Calculated properties

When H trapped at a vacancy of Mo in MoSi2 (I4/mmm) is calculated with PBEsol on rescaled r2SCAN geometries (remark: not checked against measurements), the log10 of the vacancies per host atom needed to trap half of the H (100 °C) is -8.0, the log10 of the vacancies per host atom needed to trap half of the H (400 °C) is -4.7 and the log10 of the vacancies per host atom needed to trap half of the H (800 °C) is -3.2.